Crystal & Symmetry & System & Functional & Remark & E_m (3D diffusion, without ZPE) [eV] & Activation energy for three-dimensional migration including r2SCAN zero-point energy [eV] \\
\hline
AlMo3 & Pm-3n & B interstitial migration & r²SCAN+rVV10 on rescaled r²SCAN geometries & not checked against measurements & 0.60 & 0.56 \\